LAK on r²SCAN geometries predicts that an In atom (bonded to 5 O; to 6 O without the defect; 2.36 Å from the defect) at an O vacancy holding one H (charge +1; as H on metal; the missing O was bonded to 3 In and 1 Zn; nearest metals In at 2.1 Å, In at 2.3 Å, In at 2.4 Å, Zn at 2.4 Å and Zn at 3.0 Å) in amorphous InGaZnO4 (remark: such values missed their lab check, which had only other elements; a learned potential made the glass) has a quadrupole coupling C_Q of ¹¹⁵In of -135 MHz.